Simulation summary

[GGA-PBEsol] Pd6La2B(0001) (#166), 15.4 Å film: electronic DOS in a window of about ±0.2 eV centered on the Fermi energy = 0.304 states/eV per atom